First-principles data

Q: What does HSE06 on r2SCAN geometries give for an In atom (neighbours O at 2.03, 2.12 and 2.16 Å; H at 1.71 Å; nearest metal Zn at 3.03 Å; 1.71 Å from the defect) at an O vacancy holding two H (charge +2; as one H on metal and a hydroxyl; the missing O was bonded to 2 In and 1 Zn; nearest metals In at 2.0 Å, Zn at 2.5 Å, Zn at 2.8 Å, Zn at 3.7 Å and Ga at 4.0 Å) in amorphous InGaZnO₄ with a low mass density of 4.75 g cm⁻³ (remark: such values missed their lab check, which had only other elements; a learned potential made the glass; includes a lasting rearrangement of the glass)?
A: The quadrupole coupling C_Q of ¹¹⁵In is -495 MHz and the field-gradient asymmetry η is 0.08.